DFT results

Y2Ag (space group Pnma) by r2SCAN -> colour CIELAB (L*) 77, colour CIELAB (a*) 1, colour CIELAB (b*) 8, colour CIELAB (C*) 8
BaRh2Si2 (space group Fddd) by r2SCAN -> colour CIELAB (L*) 68, colour CIELAB (a*) 4, colour CIELAB (b*) 3, colour CIELAB (C*) 5
Ca2Ir2In (space group C2/c) by r2SCAN -> colour CIELAB (L*) 74, colour CIELAB (a*) 0.00, colour CIELAB (b*) -1, colour CIELAB (C*) 1
SrCaBiF2 (space group No. 107) by r2SCAN -> colour CIELAB (L*) 83, colour CIELAB (a*) -14, colour CIELAB (b*) 62, colour CIELAB (C*) 63
Zr3Zn (space group No. 223) by r2SCAN -> colour CIELAB (L*) 83, colour CIELAB (a*) 5, colour CIELAB (b*) -3, colour CIELAB (C*) 5
LaY2Pd (space group P4/mmm) by r2SCAN -> colour CIELAB (L*) 80, colour CIELAB (a*) 3, colour CIELAB (b*) -1, colour CIELAB (C*) 3
SrCaAu10 (space group No. 47) by r2SCAN -> colour CIELAB (L*) 81, colour CIELAB (a*) 7, colour CIELAB (b*) 10, colour CIELAB (C*) 13
Sr2ZnBiSb (space group No. 11) by r2SCAN+rVV10 -> colour CIELAB (L*) 71, colour CIELAB (a*) -4, colour CIELAB (b*) -2, colour CIELAB (C*) 4